Calculated properties

r²SCAN run on orthorhombic Hf1 Nb2 Si8 Ti1 in Imm2 (remark: doubtful: it includes the strain energy of another functional's geometry) finished: formation energy per atom = -0.5 eV atom⁻¹
HSE run on hafnium oxide, freestanding sheet finished: computed Eg = 6.6 eV
AM05 run on tetragonal Sc2 Si1 Zn1 in P4/mmm, under 3 GPa pressure finished: electronic density of states near the Fermi level (within about 0.2 eV) = 0.646 states/eV per atom, ⟨vF⟩ = 2.948 10⁵ m/s
rev-vdW-DF2 run on trigonal Mo1 S1 Te3 W1 in P3m1, [112̄0] axis strained uniaxially by -2% finished: computed direct band gap = 0.870 eV
HSE run on Be1 P1 S3, freestanding sheet finished: computed Eg = 3.1 eV
PET-OMAD-S (machine-learned potential) run on Ru5CuAl6 in Cmmm, -1.2% uniaxial strain along [001] finished: V/N = 13 A^3/atom
LDA run on Sc2MnS4Cl2 in I4/mmm (remark: doubtful: the average over energy may be far from the value at the Fermi level itself, and can even change the other way) finished: spin polarisation near the Fermi level = 87.08 %
GGA-PBEsol run on tetragonal K3 Nb1 O8 in I4̄2m, ε_biax = +2% in the (110) plane, all other strains zero finished: mean NN distance = 1.838 Å, d_min(O–first shell) = 1.488 Å, maximum distance from O to its first-shell neighbors = 1.489 Å
GGA-PBE run on alpha-GeTe in R3m, +1% biaxial strain in the (0001) plane finished: strain energy = 1.510 meV atom⁻¹, mean in-plane stress (negative in compression) = 0.834 GPa
PW91 run on SrCu2Ge2 in I4/mmm finished: computed Eg = 0.0 eV
GGA-PBEsol run on orthorhombic ordered Hf₀.₇₅Zr₀.₂₅O₂ in Pmm2, +0.8% equibiaxial strain in (100) finished: strain energy = 1.120 meV atom⁻¹, mean in-plane stress (negative in compression) = 2.367 GPa
GFN1-xTB (tight binding) run on orthorhombic ordered Zr₀.₂₅Ti₀.₇₅O₂ in C222, +2.4% equibiaxial strain in (100) finished: strain energy = 7.265 meV atom⁻¹, mean in-plane stress (negative in compression) = 4.370 GPa